Bi1 Na6 Sb1 (P-6m2), [1-100] axis strained uniaxially by +1% | PBE | lowest q = 0 optical phonon frequency ν_opt (minus sign if imaginary) 36.62 cm-1
arsenolamprite (arsenic) | r²SCAN+rVV10 (remark: doubtful: it relaxed to a cell whose proportions differ from the given one's by over 8%) | lowest q = 0 optical phonon frequency ν_opt (minus sign if imaginary) 55.49 cm-1
TiN (P63/mmc) | PET-MAD-S 1.6 (machine-learned potential) | lowest q = 0 optical phonon frequency ν_opt (minus sign if imaginary) 239.2 cm-1
Hf1 O8 Si2 Sn1 (Pmmm) | PBE | lowest q = 0 optical phonon frequency ν_opt (minus sign if imaginary) -257.9 cm-1 | ε∞ (isotropic average) 4.287
Ag4 Br5 Na1 (C2/m) | MACE-MPA-0 (machine-learned potential) | lowest q = 0 optical phonon frequency ν_opt (minus sign if imaginary) 31.61 cm-1
PtTe2 (platinum ditelluride) (P-3m1) | r2SCAN | lowest q = 0 optical phonon frequency ν_opt (minus sign if imaginary) 110.9 cm-1
CdGeNSb (P3m1) | PBEsol | lowest q = 0 optical phonon frequency ν_opt (minus sign if imaginary) 57.59 cm-1
GeSe, sheet | PET-OMAD-S (machine-learned potential) | lowest q = 0 optical phonon frequency ν_opt (minus sign if imaginary) 73.27 cm-1
Cr1 Ge2 Lu1 (Cmcm) | PET-OMat-S (machine-learned potential) | lowest q = 0 optical phonon frequency ν_opt (minus sign if imaginary) -94.04 cm-1
NbP (I41md) | r2SCAN | lowest q = 0 optical phonon frequency ν_opt (minus sign if imaginary) 183.9 cm-1
Bi1 Li2 Nb1 O6 (R-3) | CHGNet 0.3.0 (machine-learned potential) | lowest q = 0 optical phonon frequency ν_opt (minus sign if imaginary) -121.3 cm-1
MgGeO3 (magnesium metagermanate) (C2/m) | MACE-MPA-0 (machine-learned potential) | lowest q = 0 optical phonon frequency ν_opt (minus sign if imaginary) 99.56 cm-1
Pb1 Si5 Sn2 (P-42m) | PBEsol | lowest q = 0 optical phonon frequency ν_opt (minus sign if imaginary) 51.11 cm-1
rutile ruthenium dioxide | PET-MAD-S 1.6 (machine-learned potential) | lowest q = 0 optical phonon frequency ν_opt (minus sign if imaginary) 170.8 cm-1
Ba1 Pt1 Si3 (I4mm) | PET-MAD-S 1.6 (machine-learned potential) | lowest q = 0 optical phonon frequency ν_opt (minus sign if imaginary) 114.8 cm-1
As2Te3 (arsenic telluride) (C2/m) | PBE+D3(BJ) | lowest q = 0 optical phonon frequency ν_opt (minus sign if imaginary) 47.29 cm-1